{"formula": "monoclinic TiVW4N6", "sg": "Pm", "xc": "PBEsol+DMFT", "largest lasting moment of a d shell in the paramagnet [μB]": 0.206, "largest instantaneous moment of a d shell [μB]": 1.736}
{"formula": "monoclinic NbCr2Se2S4", "sg": "Cm", "xc": "PBEsol+DMFT", "largest lasting moment of a d shell in the paramagnet [μB]": 2.793, "largest instantaneous moment of a d shell [μB]": 3.116}
{"formula": "cubic NaRhF6", "sg": "Fm-3m", "case": "(001) face, 12.5 Å film", "xc": "PBEsol+DMFT", "largest lasting moment of a d shell in the paramagnet [μB]": 1.691, "largest instantaneous moment of a d shell [μB]": 2.044}
{"formula": "fcc Ni", "xc": "PBEsol+DMFT", "largest lasting moment of a d shell in the paramagnet [μB]": 0.309, "largest instantaneous moment of a d shell [μB]": 1.038}
{"formula": "Ru2Co2NiRh", "sg": "Pmm2", "xc": "PBEsol+DMFT", "largest lasting moment of a d shell in the paramagnet [μB]": 0.820, "largest instantaneous moment of a d shell [μB]": 1.649, "mass enhancement of the quasiparticles": 1.856}
{"formula": "IrCo2Al", "sg": "P4/mmm", "case": "(110) surface, 7.4 Å film", "xc": "PBEsol+DMFT", "largest lasting moment of a d shell in the paramagnet [μB]": 0.628, "largest instantaneous moment of a d shell [μB]": 1.555, "mass enhancement of the quasiparticles": 1.651}
{"formula": "tetragonal CrPt2Ni", "sg": "I-4m2", "case": "silver-for-nickel substitution, 1 in 8", "xc": "PBEsol+DMFT", "largest lasting moment of a d shell in the paramagnet [μB]": 2.921, "largest instantaneous moment of a d shell [μB]": 3.344}
{"formula": "tetragonal CoPt2Al", "sg": "P4/mmm", "case": "neutral vacancy on the cobalt sublattice, 32-atom cell", "xc": "PBEsol+DMFT", "largest lasting moment of a d shell in the paramagnet [μB]": 1.698, "largest instantaneous moment of a d shell [μB]": 1.909}
{"formula": "rhombohedral SrNi2V2O8", "sg": "R-3", "case": "neutral vacancy on the nickel sublattice, 52-atom cell", "xc": "PBEsol+DMFT", "largest lasting moment of a d shell in the paramagnet [μB]": 1.791, "largest instantaneous moment of a d shell [μB]": 1.858}
{"formula": "trigonal TiMoS2Se2", "sg": "P3m1", "case": "phosphorus-for-sulfur substitution (next to 3 Ti), 1 in 8", "xc": "PBEsol+DMFT", "largest lasting moment of a d shell in the paramagnet [μB]": 0.000, "largest instantaneous moment of a d shell [μB]": 1.763}
{"formula": "trigonal RbCrS2O8", "sg": "P-3", "case": "phosphorus-for-oxygen substitution (4-fold site), 1 in 24", "xc": "PBEsol+DMFT", "largest lasting moment of a d shell in the paramagnet [μB]": 2.949, "largest instantaneous moment of a d shell [μB]": 3.079}
{"formula": "tetragonal WMoGe2Si2", "sg": "P4/mmm", "xc": "PBEsol+DMFT", "largest lasting moment of a d shell in the paramagnet [μB]": 0.000, "largest instantaneous moment of a d shell [μB]": 1.698, "mass enhancement of the quasiparticles": 1.033}
{"formula": "rhombohedral HfTi6Sn4", "sg": "R-3m", "case": "(10-11) face, 4.8 Å film", "xc": "PBEsol+DMFT", "largest lasting moment of a d shell in the paramagnet [μB]": 0.260, "largest instantaneous moment of a d shell [μB]": 1.683, "mass enhancement of the quasiparticles": 1.211}
{"formula": "hexagonal Zr2MoB6", "sg": "P6/mmm", "xc": "PBEsol+DMFT", "largest lasting moment of a d shell in the paramagnet [μB]": 0.291, "largest instantaneous moment of a d shell [μB]": 1.734, "mass enhancement of the quasiparticles": 1.192}
{"formula": "stibnite (Sb2S3)", "case": "vanadium-for-antimony substitution (3-fold site), 1 in 16", "xc": "PBEsol+DMFT", "largest lasting moment of a d shell in the paramagnet [μB]": 2.118, "largest instantaneous moment of a d shell [μB]": 2.410}
{"formula": "monoclinic Sr2MnZnO2S2", "sg": "Cm", "case": "mercury-for-zinc substitution, 1 in 4", "xc": "PBEsol+DMFT", "largest lasting moment of a d shell in the paramagnet [μB]": 4.772, "largest instantaneous moment of a d shell [μB]": 4.795}
{"formula": "triclinic PtCu5Ni", "sg": "P1", "xc": "PBEsol+DMFT", "largest lasting moment of a d shell in the paramagnet [μB]": 0.190, "largest instantaneous moment of a d shell [μB]": 0.986, "mass enhancement of the quasiparticles": 1.356}
{"formula": "cubic Co2AlGa", "sg": "Fm-3m", "xc": "PBEsol+DMFT", "largest lasting moment of a d shell in the paramagnet [μB]": 0.172, "largest instantaneous moment of a d shell [μB]": 1.342, "mass enhancement of the quasiparticles": 1.435}
{"formula": "hexagonal VPdS2", "sg": "P-6m2", "case": "neutral vacancy on the palladium sublattice, 36-atom cell", "xc": "PBEsol+DMFT", "largest lasting moment of a d shell in the paramagnet [μB]": 0.379, "largest instantaneous moment of a d shell [μB]": 1.824}
{"formula": "monoclinic Ir4Co8NiPt", "sg": "C2", "xc": "PBEsol+DMFT", "largest lasting moment of a d shell in the paramagnet [μB]": 1.029, "largest instantaneous moment of a d shell [μB]": 1.712, "mass enhancement of the quasiparticles": 2.075}
{"formula": "CsCl-type FeAl", "case": "hafnium-for-iron substitution, 1 in 16", "xc": "PBEsol+DMFT", "largest lasting moment of a d shell in the paramagnet [μB]": 0.667, "largest instantaneous moment of a d shell [μB]": 1.788}
{"formula": "rhombohedral MoAgCl6", "sg": "R-3", "xc": "PBEsol+DMFT", "largest lasting moment of a d shell in the paramagnet [μB]": 0.932, "largest instantaneous moment of a d shell [μB]": 1.879}
{"formula": "monoclinic YNiZn3", "sg": "P2_1/m", "case": "(010) face, 4.0 Å film", "xc": "PBEsol+DMFT", "largest lasting moment of a d shell in the paramagnet [μB]": 0.043, "largest instantaneous moment of a d shell [μB]": 0.929, "mass enhancement of the quasiparticles": 1.069}
{"formula": "rhombohedral NbS2", "sg": "R-3m", "xc": "PBEsol+DMFT", "largest lasting moment of a d shell in the paramagnet [μB]": 0.148, "largest instantaneous moment of a d shell [μB]": 1.676, "mass enhancement of the quasiparticles": 1.113}
{"formula": "Heusler MnCu2In", "case": "magnesium-for-manganese substitution, 1 in 8", "xc": "PBEsol+DMFT", "largest lasting moment of a d shell in the paramagnet [μB]": 3.593, "largest instantaneous moment of a d shell [μB]": 3.713}
{"formula": "tetragonal Mg2CoH5", "sg": "P4/nmm", "case": "neutral vacancy on the hydrogen sublattice (site 2 of 2), 32-atom cell", "xc": "PBEsol+DMFT", "largest lasting moment of a d shell in the paramagnet [μB]": 0.328, "largest instantaneous moment of a d shell [μB]": 1.204}
{"formula": "TiAgIn", "case": "(11-20)-oriented slab, about 9 Å thick, with Au for the outermost Ag", "xc": "PBEsol+DMFT", "largest lasting moment of a d shell in the paramagnet [μB]": 0.531, "largest instantaneous moment of a d shell [μB]": 1.760, "mass enhancement of the quasiparticles": 1.408}
{"formula": "tetragonal Ca2MnNi4As3", "sg": "P-4m2", "case": "neutral vacancy on the nickel sublattice (site 2 of 3), 30-atom cell", "xc": "PBEsol+DMFT", "remark": "not the ground state", "largest lasting moment of a d shell in the paramagnet [μB]": 3.658, "largest instantaneous moment of a d shell [μB]": 3.775}
{"formula": "monoclinic Rh3Co3Ru2", "sg": "P2/m", "xc": "PBEsol+DMFT", "largest lasting moment of a d shell in the paramagnet [μB]": 0.742, "largest instantaneous moment of a d shell [μB]": 1.673, "mass enhancement of the quasiparticles": 1.790}
{"formula": "tetragonal Cu2MnGeS4", "sg": "I-42m", "case": "mercury-for-copper substitution, 1 in 8", "xc": "PBEsol+DMFT", "largest lasting moment of a d shell in the paramagnet [μB]": 4.740, "largest instantaneous moment of a d shell [μB]": 4.769}
{"formula": "WVO4", "sg": "Pmn21", "case": "(100) surface, 7.0 Å film", "xc": "PBEsol+DMFT", "largest lasting moment of a d shell in the paramagnet [μB]": 2.779, "largest instantaneous moment of a d shell [μB]": 2.926}
{"formula": "tetragonal MnPt7Si2", "sg": "I4/mmm", "case": "(100) face, 3.9 Å film", "xc": "PBEsol+DMFT", "remark": "not the ground state", "largest lasting moment of a d shell in the paramagnet [μB]": 4.194, "largest instantaneous moment of a d shell [μB]": 4.265}